| crystal | case | functional | remark | result |
|---|---|---|---|---|
| slab model of the antipolar orthorhombic Pbca HfO<sub>2</sub> (100) surface (free-standing, 6 cation layers) | indices for (a, b, c) = (10.0, 5.2, 5.0) Å, 4 H<sub>2</sub>O(ads) per 26 Å² on each side | r²SCAN on r²SCAN+rVV10 geometries | the same calculation in r2SCAN+rVV10 missed its lab check; the bare film is only metastable | average adsorption energy E<sub>ads</sub> per H<sub>2</sub>O molecule, referenced to the clean slab (negative if favourable) -1.238 eV |
| unsupported 8-cation-layer (011) slab cleaved from ferroelectric o-ZrO<sub>2</sub> (Pca21) | polar direction [001], 1×2 periodicity, OH⁻/H⁺ adsorbed on the positive/negative surface, 1 of each ion per 76 Å² cell | LDA on r²SCAN+rVV10 geometries | not checked against measurements; includes the effect of the field from its faces' net charge; the bare film is only metastable | energy of reaction of the pristine film with H<sub>2</sub>O, per charge pair formed on its faces (negative if exothermic) -3.124 eV |
| unsupported 6-cation-layer (010) slab cleaved from ferroelectric o-Hf<sub>0.5</sub>Zr<sub>0.5</sub>O<sub>2</sub> (Pca21) | P<sub>s</sub> along c, interleaved Hf and Zr atomic layers, double-sided H<sub>2</sub>O adsorption, 4 per side per 27 Å² cell | r²SCAN+rVV10 | this method missed its lab check; the bare film is only metastable | average adsorption energy E<sub>ads</sub> per H<sub>2</sub>O molecule, referenced to the clean slab (negative if favourable) -1.342 eV |